c-boron nitride, (Mg$_{B}$ + Mg$_{B}$) complex, charge 0, spin 1, about C2v symmetry, nucleus: B with 4 N at 1.47 to 1.59 Å, 1.47 Å from the atom with the most spin, mean of 2 alike
functional: HSE
remark: probably depends on the cell's size; in a test radical the isotropic part was over 25% off the all-electron value
isotropic component of the boron-11 hyperfine interaction: -10.1 MHz
¹¹B anisotropic hyperfine constant b (A∥ = a + 2b): 1.20 MHz